At the HSE06 level, orthorhombic Ba₂F₅ (space group Ibam) (remark: doubtful: the run may have ended in a false, metastable or unconverged electronic or spin state) shows a D(E) averaged from about 0.4 eV below to about 0.4 eV above E_F of 0.477 states/eV per atom.

At the r2SCAN level, a Pb_Ti center in hexagonal Ti₂AlN (space group P6₃/mmc) (dopant: Pb, 2.78%) shows a D(E) averaged from about 0.4 eV below to about 0.4 eV above E_F of 0.419 states/eV per atom.